According to HSE06 on r2SCAN geometries, an O atom (bonded to 4 Zn at 1.93 to 2.12 Å) in amorphous InGaZnO4 (defect-free, quenched sample 8) (remark: such values missed their lab check; a learned potential made the glass) has a ¹⁷O quadrupole coupling C_Q (eQV_zz/h) of 3.56 MHz.